Simulation summary

Formula  Space group  Functional  Result  measured
MnNi$_2$Se$_3$  #187  r²SCAN+rVV10  net magnetic moment 0.00 μB per atom  -
Cs3Bi2Br9  P-3m1  DD-r²SCANH with spin-orbit coupling  computed band gap 3.07 eV  band gap 2.56 eV (undoped)
IrRu$_3$Si$_2$  #123  PBE  density 11.60 g/cm³; energy above competing phases 81 meV/atom; cohesive energy 6.50 eV/atom; states at Fermi level 0.78 per eV per atom  -
AlNiMnMg  #216  r2SCAN  density 4.89 g/cm³; energy above competing phases 145 meV/atom; cohesive energy 3.49 eV/atom; states at Fermi level 0.16 per eV per atom  -